Calculated properties

compound & symmetry & method & cell volume per atom [Å³ per atom] \\
\hline
BrCaFTe & P4/nmm & r2SCAN+rVV10 & 23.8 \\
CdKTe$_3$Y & P6$_3$mc & r2SCAN+rVV10 & 35.0 \\
Li$_{15}$Sb$_2$Sn & P-3m1 & DFT-r2SCAN & 17.8 \\
BaBiCs & P4/nmm & r2SCAN+rVV10 & 53.8 \\
La5YF18 & Cm & DFT-r2SCAN & 13.3 \\
H$_6$Mg$_2$Rh & Fm-3m & DFT-PBE & 8.0 \\
CsBrF & I4/mmm & rev-vdW-DF2 & 30.4 \\
rhombohedral Br$_3$CsGe & R3m & optB86b-vdW & 34.5 \\
Hf$_3$Sb$_2$TcZr$_3$ & P-62m & DFT-PBEsol & 20.9 \\
La$_2$O$_4$Zn & I4/mmm & DFT-r2SCAN & 14.6 \\
AlCl2GaI2 & #42 & DFT-r2SCAN & 36.5 \\
Ca$_3$PtSr & I4mm & DFT-r2SCAN & 38.2 \\